Simulation summary

crystal	space group	case	functional	magnetic moment [Bohr magnetons per atom]
Mn2Pd3Au6	C2/m, No. 12	(0 0 1) surface, film 9.8 angstroms in thickness	optPBE-vdW	0.84
Sc5Cu4Al	-	(101)-cut slab, ~13 Å thick ({510} of the parent cubic lattice), outermost Cu replaced by Pd	PBEsol	0.02